Calculations on a lone Rh ad-atom directly on ZrN(100), with no layer in between with r²SCAN+rVV10 (remark: this method missed its lab check on metal adatoms; the program warned about an electronic state) yield an adsorption energy relative to the free atom (negative = bound) of -4.537 eV.
Calculations on (W_Ga + H) near the a-SiO2/a-InGaZnO4 interface (model 2) (d_int = 4.0 Å (in a-InGaZnO4, from interface #1)) with r2SCAN (remark: one site in one model; includes a wider rearrangement of the stack; an unsure charge correction; not checked against measurements) yield an Eb (positive if bound) vs. interstitial H 5.0 Å into amorphous InGaZnO4, EF at the valence band maximum of amorphous InGaZnO4 of -0.43 eV, a binding energy (positive if bound) relative to interstitial H 5.0 Å into the amorphous InGaZnO4, Fermi level at mid-gap of amorphous InGaZnO4 of -0.43 eV and a hydrogen binding energy with respect to interstitial H 5.0 Å into amorphous InGaZnO4 (positive = bound), Fermi level at the conduction-band minimum of amorphous InGaZnO4 of -0.43 eV.
Calculations on the reaction Ru(CH2CHCHCH2)(CO)3(g) + 11 O3(g) → Ru(s) + 7 CO2(g) + 3 H2(g) + 11 O2(g) with rev-vdW-DF2 (remark: this method missed its lab check, putting depositions too far uphill) yield an electronic energy of reaction of -37.49 eV, a reaction free energy at 200 °C with each gas at 1 bar of -43.37 eV, a reaction free energy at 300 °C with each gas at 1 bar of -44.53 eV and a reaction free energy at 400 °C with each gas at 1 bar of -45.68 eV.
Calculations on two H sitting in one O vacancy of amorphous In-Zn oxide having In:Zn = 5:1 with HSE06 (remark: a learned potential made the glass; not checked against measurements; the RPA puts such levels lower in energy) yield a SD of the (+2/0) CTL over sites of 0.18 eV and a σ[ε(+2/0)] over sites, any downhill hops included for each charge state of 0.18 eV.
Calculations on pyrrole adsorbed on bare W(110) (molecular adsorption, coverage 0.88 nm⁻²) with r²SCAN+rVV10 (remark: this method missed its lab check) yield an adsorption energy (negative if bound) of -2.74 eV.
Calculations on an O atom (bonded to 1 In and 2 Ga at 1.82 to 2.29 Å) in amorphous InGaZnO4 (cooled at 3 K/ps) (defect-free, quenched sample 8) with r²SCAN with semicore states (remark: such values missed their lab check; a learned potential made the glass) yield a ¹⁷O NMR quadrupolar coupling parameter C_Q of 4.47 MHz.
Calculations on SiH4 adsorbed on an α-cristobalite SiO2(101) slab carrying 4.9 NH2 per nm² (molecular adsorption, coverage 0.61 nm⁻²) with RPA+rSE@PBEsol//r²SCAN+rVV10 (remark: not checked against measurements; the surface is metastable, as it has a lower form) yield an adsorption energy (negative if bound) of -0.21 eV.
With ωB97M-V without VV10//ωB97X-D3(BJ), we obtain for gaseous SiH3(CF3) (name: (trifluoromethyl)silane) (remark: not checked against measurements) a static isotropic electronic polarizability α_iso of 6.56 Å^3.
With transition-state theory on rev-vdW-DF2//r²SCAN+rVV10 (no better than guessing on published processes), we obtain for the initial uptake of (cyclopentadienyl)tris(dimethylamido)hafnium after the inhibitor 1,3-dimethylimidazol-2-ylidene (100 Pa; a full layer wherever it stays) on clean Cu(111) compared with amorphous HfO2 with an OH density of 6.7 nm⁻² (p_precursor = 10 Pa) (remark: this method missed its lab check on sticking probabilities; first steps on ideal surfaces, not a film's selectivity; one patch of a glass that a learned potential made; this approach missed its lab check on selectivity; uptake on Cu(111) is rough) a base-10 logarithm of the uptake rate on Cu(111) relative to HfO2 at 250 °C of -18.2 and a base-10 logarithm of the uptake rate on Cu(111) relative to HfO2 at 350 °C of -16.0.
Calculations on the reaction N-H* + Hf(NMe2)4 → N-Hf(NMe2)3* + HNMe2 (Hf(NMe2)4 = tetrakis(dimethylamido)hafnium) at a full inhibitor layer of pivalic acid (bound by tBuCOOH + NH2* → C5H9O2* + NH3; 3.4 per nm²) on a-Si3N4 slab terminated by NH2 (4.3 nm⁻²) and NH (4.3 nm⁻²) (A = 1.16 nm², P = 10 Pa) with transition-state theory on optB88-vdW//r²SCAN+rVV10 (remark: not checked against measurements; from a constrained structure, not a true saddle; its edge-sharing tetrahedra may be unusually reactive; one patch of a glass that a learned potential made; the final products' energy is unknown; the slab has a lower form; with estimated vibrations) yield a log10 of the net turnover frequency in s⁻¹ at 150 °C, neglecting competing reactions of -112.9, a log10 of the net turnover frequency in s⁻¹ at 250 °C, neglecting competing reactions of -92.6 and a log10 of the net turnover frequency in s⁻¹ at 350 °C, neglecting competing reactions of -78.8.
Calculations on the reaction SiH3F* → SiH2F* + H* on Mo(321) with rev-vdW-DF2 (remark: it probably has a faster way to split) yield a Si-H bond length in the transition state (breaking bond) of 1.87 Å, an absolute value of the transition-state imaginary frequency, frozen slab of 103 cm-1, a Q_ads^TS (Bader, net) of -0.73 e and a zero-point vibrational energy correction to the forward reaction barrier of -0.03 eV.
Calculations on O_Si in TiSi(210) (Si/Ti-terminated, site depth 0.7 Å) (axes b < c < a, O relaxes off the site) with r²SCAN+rVV10 on rescaled rev-vdW-DF2 geometries (remark: the same calculation in rev-vdW-DF2 missed its lab check on pure metals) yield an incorporation energy of O in place of Si (vs. gaseous H2O less H2 for O, crystalline Si for the removed atom) of 0.19 eV and a ΔE_seg (this site minus the equivalent site at 5.0 Å depth) of -0.40 eV.
With r2SCAN, we obtain for an O atom (bonded to 1 In, 1 Ga and 2 Zn; 2.85 Å from the defect) at interstitial H (charge +1; as a hydroxyl; nearest metals Ga at 2.4 Å, Zn at 2.7 Å, Zn at 2.8 Å, Zn at 2.9 Å and Ga at 3.0 Å) in amorphous In-Ga-Zn-O (In:Ga:Zn = 3:1:1) (remark: such values missed their lab check; a learned potential made the glass) a ¹⁷O NMR quadrupolar coupling parameter C_Q of 2.87 MHz and an electric field gradient asymmetry parameter of 0.51.
Calculations on Mg on Ta's site in amorphous Cu50Ta50 (mean over sites) with r2SCAN (remark: not checked against measurements; a learned potential made the glass; only 2 sites gave a value) yield a substitutional energy with respect to bulk magnesium and bulk tantalum of 0.75 eV.
With HSE06 ΔSCF on r²SCAN+rVV10 geometries, we obtain for an F atom (bonded to C; one of 3 alike) of intact adsorbed CF4 on pristine monoclinic HfO2(-111) (adsorbed at an areal density of 0.76/nm²) (remark: its lab check passed, but had no case like this) a binding energy Eb of the fluorine 1s level with respect to the vacuum level of the surface without adsorbates (calibrated to one measured line) of 695.24 eV.
Calculations on GaN (wurtzite), Zn content 25% and Si content 25% of cation sites (cell and ions relaxed to zero stress, single Ga24Zn12Si12N48 SQS cell) with r²SCAN+rVV10 yield an effective coordination of Ga atoms of 3.9, a mean bond length of gallium atoms of 1.933 Å, an effective coordination of Zn atoms of 3.9, a mean bond length of zinc atoms of 2.007 Å, an effective coordination of Si atoms of 3.8 and a mean bond length of silicon atoms of 1.761 Å.
With PBEsol on r²SCAN geometries, we obtain for substitutional Rh on the Ta site in amorphous Ru50Ta50 (averaged over sites) (remark: the same calculation in r2SCAN missed its lab check; a learned potential made the glass; only 2 sites gave a value; sites were chosen for an easy hop of the host's atom) an Ea(vacancy hop) − Ea(Ta self-hop), from barrier difference minus vacancy binding of 0.62 eV.
Calculations on interstitial O at the Σ11 (113)[1-10] symmetric tilt grain boundary in fluorite CoSi2 (solute coverage 2.13 atoms/nm²) with PBEsol + Landauer transport (remark: the same calculation in r2SCAN missed its lab check on pure metals' clean boundaries; may not be converged) yield an additional specific resistance due to the solute of 0.38 fΩ m², a specific resistance (resistance × area) of 2.26 fΩ m², a mean electron reflection probability of 64.6 % and a G/A (Landauer) of 0.2864 ×10¹⁵ S/m².
Calculations on 1.5 HF/nm² adsorbed on fluorinated α-Al2O3(0001) with an initial bridging-F coverage of 15.3 nm⁻² (1.37 nm² surface cell) with r²SCAN+rVV10 (remark: a rebuilt layer, which a real surface needn't reach; from a provisional projection) yield a mean ICOHP of the intact back bonds to F, O before the modification (lifted surface Al bonded to 1 F of the added atoms) of -5.36 eV and a mean ICOHP of the intact back bonds to F, O after the modification (lifted surface Al bonded to 1 F of the added atoms) of -5.24 eV.
With PBEsol, we obtain for a substitutional gallium impurity at the silicon site (GaSi) in C54 titanium disilicide (remark: not checked against measurements) a defect relaxation volume of 3.4 Å^3, a formation energy sensitivity to equibiaxial tensile strain in the (001) plane, ∂E_form/∂ε of -46 meV/% and a strain coefficient of the formation energy for uniaxial stress along [100], tension positive of -22 meV/%.
With r²SCAN+rVV10, we obtain for Si(110) bearing one H per top Si atom, following adsorption of 4.8 HCl per nm² (1.25 nm² surface cell) (remark: a rebuilt layer, which a real surface needn't reach) a mean Bader charge before modification of surface Si bonded to 1 H of the added atoms of -0.01 e, a final-state mean Bader charge of surface silicon bonded to 1 added H of 0.68 e, a mean d(Si–Si) of intact back bonds, pre-modification, surface Si receiving 1 added H of 2.353 Å and a mean Si–Si back-bond length after modification, intact back bonds of surface Si bonded to 1 added H of 2.339 Å.
With detailed balance with unit sticking on optB88-vdW//rev-vdW-DF2, we obtain for CH3C(CH3)O/Cu(111) (remark: the same calculation in rev-vdW-DF2 missed its lab check on binding energies) a log10 of the desorption rate constant in s⁻¹ at 200 °C of 11.4, a log10 of the desorption rate constant in s⁻¹ at 300 °C of 12.1 and a log10 of the desorption rate constant in s⁻¹ at 400 °C of 12.7.
With RPBE, we obtain for SiC (P63mc) (4H polytype, in compression along [10-10], other stresses relaxed) (remark: not checked against measurements) an ideal compressive strength (first maximum of the true stress) of 66.9 GPa and a compressive engineering strain at peak stress of 16.8 %.
Calculations on a Zn atom (bonded to 4 O; 3.36 Å from the defect) at interstitial H (charge +1; as a hydroxyl; nearest metals Zn at 2.6 Å, Zn at 2.6 Å, In at 2.6 Å, Zn at 2.8 Å and Zn at 2.8 Å) in amorphous In-Ga-Zn oxide (In:Ga:Zn = 5:1:6) with LAK on r²SCAN geometries (remark: such values missed their lab check; a learned potential made the glass; includes a lasting rearrangement of the glass) yield a C_Q(⁶⁷Zn) of -14.2 MHz.